First-principles data

crystal & system & method & remark & result \\
\hline
Mo(NH)Br$_3$* → Mo(NH)Br$_2$* + Br* on the Mo/N-terminated β-Mo$_2$N(001) surface & - & RPBE//rev-vdW-DF2 & the program warned about an electronic state & reaction barrier measured from the adsorbed reactant 0.26 eV \\
amorphous In-Ga-Zn oxide (In:Ga:Zn = 2:1:3) & O atom (bonded to 2 In and 2 Zn; to 3 In and 2 Zn without the defect; 2.82 Å from the defect) at an O vacancy holding one H (charge +1; as H on metal; the missing O was bonded to 1 In and 2 Zn; nearest metals Zn at 2.0 Å, Zn at 2.2 Å, In at 2.5 Å, Zn at 3.0 Å and In at 3.1 Å) & HSE06 on r²SCAN geometries & such values missed their lab check; a learned potential made the glass & ¹⁷O quadrupole coupling constant (C_Q) -2.73 MHz \\
gas-phase reaction SiMe3(NMe2) + HF → SiMe2F(NMe2) + CH4 & - & transition-state theory on r²SCAN-D4//PBE0-D3(BJ) & not checked against measurements; the barrier from the reactants' complex may be much higher & log10 of the pseudo-first-order rate constant in s⁻¹ at 100 Pa of co-reactant and 200 °C -10.3; log10 of the pseudo-first-order rate constant in s⁻¹ at 100 Pa of co-reactant and 300 °C -8.1; log10 of the pseudo-first-order rate constant in s⁻¹ at 100 Pa of co-reactant and 400 °C -6.6 \\
the gas-phase dissociative electron attachment e⁻ + SiMe(NCO) → SiMe + NCO⁻ & - & CCSD(T)//ωB97X-D3(BJ) & not checked against measurements & thermodynamic energy threshold E$_{thr}$ at 0 K 1.24 eV \\